Calculated properties

Task: estimate the HSE03 result for a (010)-oriented surface of La8CuSn2 (space group P-1) (19.3 Å thin film).
Answer: N(E) within ~0.2 eV of E_F 0.816 states/eV per atom

Task: estimate the LDA result for the (110) surface of Sc4PS4 (space group I4/m) (5.8 Å film).
Answer: N(E) within ~0.2 eV of E_F 0.628 states/eV per atom

Q: What does r²SCAN give for a (11-20)-oriented surface of BaSrPtGe (space group R3m) (11.0 Å thin film)?
A: The N(E) within ~0.2 eV of E_F is 0.793 states/eV per atom.

Q: What does HSE06 give for a (010)-oriented surface of W2Ga2Al7 (space group C2/m) (4.1 Å thin film)?
A: The N(E) within ~0.2 eV of E_F is 0.704 states/eV per atom.

Task: estimate the optB88-vdW result for a (10-10)-oriented surface of BaPdIn (space group P-62m) (20.1 Å thin film).
Answer: N(E) within ~0.2 eV of E_F 0.536 states/eV per atom

Task: estimate the r2SCAN+SOC result for a (010)-oriented surface of Y2Hf2N3 (space group C2/m) (8.4 Å thin film).
Answer: N(E) within ~0.2 eV of E_F 0.451 states/eV per atom

Task: estimate the rVV10 result for an atomically thin sheet of Pd2Te2SeS (space group P3m1) (N = 3 layers).
Answer: N(E) within ~0.2 eV of E_F 0.432 states/eV per atom

Task: estimate the HSE06 result for a (100)-oriented surface of Ta4In (space group C2/m) (6.8 Å thin film) (remark: doubtful: the cells may differ in a second way, such as a distortion that only some of them made, so their differences needn't come from the stated change).
Answer: N(E) within ~0.2 eV of E_F 0.903 states/eV per atom